Calculations on an H atom (neighbours In at 1.72 Å (which has 4 O); nearest O at 2.52 and 2.66 Å) at an O vacancy holding one H (charge +1; as H on metal; the missing O was bonded to 2 In and 2 Zn; nearest metals In at 1.9 Å, Zn at 2.5 Å, In at 2.6 Å, Zn at 3.0 Å and Zn at 3.4 Å) in amorphous In-Ga-Zn-O (In:Ga:Zn = 1:1:2) with HSE06 on r2SCAN geometries (remark: such values missed their lab check, which had only other elements; a learned potential made the glass) yield a ²H C_Q of 0.060 MHz and a ηQ of 0.07.
With rev-vdW-DF2, we obtain for Ni(PF3)4 adsorbed on Ni-terminated δ-Ni2Si(100) (axes b < a < c) (remark: this method missed its lab check on binding energies; some starts fell apart, so it may be short-lived) a Gibbs adsorption energy within the harmonic approximation at 200 °C and 10 Pa of 0.82 eV, a Gibbs adsorption energy within the harmonic approximation at 300 °C and 10 Pa of 1.10 eV and a Gibbs adsorption energy within the harmonic approximation at 400 °C and 10 Pa of 1.38 eV.
With r2SCAN+rVV10, we obtain for the removal of one surface atom as YCl3(g) on (111)-oriented bixbyite-phase Y2O3 with HCl adsorbed on its previously bare surface at an areal density of 3.1 nm⁻² (1.94 nm² slab cell) (remark: not checked against measurements; a rebuilt layer, which a real surface needn't reach; an upper bound) a minimum removal energy over the sites sampled, any ligands coming from the surface of 8.06 eV.
With r2SCAN+rVV10, we obtain for the 180° domain wall on (100) in polar orthorhombic (Pca21) Hf0.5Zr0.5O2 (with the tetragonal pattern reversed and the polar layers in register, cations ordered in planes that alternate along c, at -1% biaxial strain across the polar axis) (remark: not checked against measurements) a calculated band-gap energy (of a single domain, on the supercell's k-mesh) of 4.52 eV, a calculated band-gap energy (with the walls, on the supercell's k-mesh) of 4.38 eV, a VBM shift relative to a single domain of 0.14 eV and a CBM shift with respect to the single domain of 0.00 eV.
Calculations on the reaction SiH2Cl* + H* → SiH2* + HCl(g) (elimination from an adsorbed fragment; the group's Cl leaves with the other site's H) at two bonded surface atoms (Ge-SiH2Cl and Ge-H) on otherwise H-covered Si(110) (1.25 nm² cell) with RPBE//r2SCAN+rVV10 (remark: not checked against measurements; no saddle was found; the path's product lies well above the lowest) yield a forward reaction barrier, Ea,fwd of 2.25 eV.
With optB88-vdW//r2SCAN+rVV10, we obtain for RuO4 adsorbed on a full inhibitor layer of butanoic acid (bound by nPrCOOH + OH* → C4H7O2* + H2O; 3.4 per nm²), less one molecule per cell, on non-crystalline SiO2 with 4.1 surface OH groups per square nanometer (in-plane cell area 1.45 nm²) (remark: not checked against measurements; one patch of a glass that a learned potential made; the slab has a lower form) a molecular ΔE_ads (negative for binding) of -0.58 eV.
With TASK on r2SCAN geometries, we obtain for 4H-SiC (P63mc) with Sn on 1.56% of the C sites (7.6×10²⁰ cm⁻³) (periodic array of neutral dopants, site beside 4 Si (hexagonal), at the undoped r2SCAN lattice, site symmetry 3m, no spin-orbit coupling) (remark: not checked against measurements; another form is close in energy, and other methods may prefer it) a ΔE of the lowest split CBM level (doped minus undoped) of -0.223 eV, a spectral weight carried by the lowest level arising from the conduction-band-edge splitting of 29 %, a doping-induced shift of the second-lowest level of the split conduction band edge of 0.034 eV and a spectral weight of the second-lowest sublevel of the split CBM of 65 %.
With DFT-r2SCAN, we obtain for an N dangling bond (backed by three Ga) with O in place of the N near the interface of SiO2 on the polar faces of Al0.25Ga0.75N (d = 1.1 Å into Al0.25Ga0.75N, interface 2: N-polar Al0.25Ga0.75N(000-1)/SiO2) (remark: one site in one model; shallow levels aren't counted) a thermodynamically stable charge state for all Fermi levels in the Al0.25Ga0.75N gap of 0.00 e.